crystal; symmetry; system; functional; calculated minimum direct band gap [eV]
ordered Sc0.25Al0.25In0.5N; P2/m, no. 10; (001) in-plane biaxial strain of -2%; DFT (PBE); 1.371
ordered Mg0.5Zn0.5TiO3; Cm, no. 8; -; revPBE; 3.725